{"compound": "the gas-phase dissociation Fe(CO)4⁺ → Fe(CO)3 + CO⁺", "method": "ωB97M-V//ωB97X-D3(BJ)", "remark": "not checked against measurements; unsure, as CCSD(T) disagrees; a ground state's spin is unsure", "dissociation energy at 0 K [eV]": 8.52}
{"compound": "gas-phase dissociation MoCp(OMe)2⁻ → MoCp(OMe) + OCH3⁻", "method": "ωB97M-V//ωB97X-D3(BJ)", "remark": "not checked against measurements", "dissociation energy at 0 K [eV]": 2.54}
{"compound": "the gas-phase dissociation SnCl3(NiPr2)⁺ → SnCl2(NiPr2)⁺ (as loosely held pieces) + Cl", "method": "ωB97M-V//ωB97X-D3(BJ)", "remark": "not checked against measurements; the ion is at best metastable", "dissociation energy at 0 K [eV]": 1.01}
{"compound": "gas-phase dissociation SiH3(OPh)⁻ → SiH3 + OPh⁻", "method": "ωB97M-V//ωB97X-D3(BJ)", "remark": "not checked against measurements; the ion is at best metastable", "dissociation energy at 0 K [eV]": 1.00}
{"compound": "gas-phase dissociation GeH2Et⁺ → GeH2⁺ (as loosely held pieces) + C2H5", "method": "ωB97M-V//ωB97X-D3(BJ)", "remark": "not checked against measurements", "dissociation energy at 0 K [eV]": 3.55}
{"compound": "SiHBr + O⁺ dissociation channel of isolated Si(O)HBr⁺", "method": "ωB97M-V//ωB97X-D3(BJ)", "remark": "not checked against measurements; the ion is at best metastable", "dissociation energy at 0 K [eV]": 9.26}
{"compound": "gas-phase dissociation B(OEt)2⁻ → B(OEt) + OEt⁻", "method": "ωB97M-V//ωB97X-D3(BJ)", "remark": "not checked against measurements", "dissociation energy at 0 K [eV]": 2.43}
{"compound": "gas-phase dissociation Ru(EtCp)Et(CO)2⁻ → Ru(EtCp)Et(CO)⁻ (rearranged) + CO", "method": "ωB97M-V//ωB97X-D3(BJ)", "remark": "not checked against measurements", "dissociation energy at 0 K [eV]": 0.80}
{"compound": "gas-phase dissociation SiCpF3⁻ → SiCpF2 + F⁻", "method": "ωB97M-V//ωB97X-D3(BJ)", "remark": "not checked against measurements; the ion is at best metastable", "dissociation energy at 0 K [eV]": 3.33}
{"compound": "gas-phase dissociation SnMe2(CF3)⁻ → SnMe2⁻ + CF3", "method": "ωB97M-V//ωB97X-D3(BJ)", "remark": "not checked against measurements", "dissociation energy at 0 K [eV]": 3.42}
{"compound": "gas-phase dissociation TaCl3(OtBu)⁺ → TaCl3⁺ + OtBu", "method": "ωB97M-V//ωB97X-D3(BJ)", "remark": "not checked against measurements", "dissociation energy at 0 K [eV]": 6.05}
{"compound": "GaF + H⁺ dissociation channel of isolated GaHF⁺", "method": "ωB97M-V//ωB97X-D3(BJ)", "remark": "not checked against measurements", "dissociation energy at 0 K [eV]": 6.33}